First-principles data

When the (102) surface of Na2SrMg(PO4)2 in C2/c (ending in Na (out of Na2SrMgO2) over O, O, O, P, NaSrMgO2 (out of Na2SrMgO2) and P) is calculated with r2SCAN meta-GGA, the vertical relaxation of surface sodium (negative towards the centre of the slab) is -0.34 Å.